[LDA] HfGeO4 (hafnium germanate) (space group Cmmm), biaxial ε∥ = -3%, (001) plane (remark: without LO-TO splitting): highest optical phonon frequency at Γ = 883 cm-1
[vdW-DF2] SnZnO2 (space group P4mm): CBM effective mass = 0.40 m0